{"compound": "Hf4RhIn", "space_group": "P4/mmm", "system": "-1.2% biaxial strain in the (001) plane", "method": "PET-OMAD-S (machine-learned potential)", "lowest optical phonon frequency at Γ (imaginary shown as negative) [1/cm]": 54.84}